Ta$_{3}$Zr$_{2}$Fe$_{2}$ (C2/m), +2.4% isotropic strain within the (001) plane by DFT (r2SCAN) → maximum first-shell Zr–neighbour separation r$_{max}$ 2.713 angstrom, ε$_{⊥}$ (normal to the (001) plane) -3.448 %
NbW$_{5}$ (C2/m) by DFT-PBEsol → Debye temperature (elastic) 376.3 K
Hg4SiGe3 (R3m) by WC (remark: doubtful: it includes the strain energy of another functional's geometry) → formation energy from the elements 0.33 eV per atom
A15 V$_{3}$Pd by WC → N(E) within ~0.2 eV of E$_{F}$ 1.633 states/eV per atom
Sn$_{2}$BiScSe$_{2}$S$_{3}$ (Cm), +1.2% isotropic strain within the (001) plane by OFR2 → average electron effective mass 0.23 m_0
Au$_{3}$Sc$_{3}$S$_{3}$Te$_{2}$Se (Cm) by PET-OMAD-S (machine-learned potential) (remark: without LO-TO splitting) → highest phonon wavenumber at q = 0 (without LO–TO splitting) 305 cm-1
Rb3TaSeTe3 (R3m) by PET-OMat-S (machine-learned potential) → shear modulus (VRH average) 4.42 GPa, VRH Young's modulus 11.67 GPa, C11 16.24 GPa, C12 6.73 GPa, C13 7.96 GPa, C33 20.02 GPa
germanium diselenide (P4$_{1}$2$_{1}$2), +4.5% shear, axes [100] and [001] by SCAN → calculated min. direct gap 1.749 eV [experiment: unstrained GeSe2 (P21/c): band gap = 2.5 eV (crystalline)]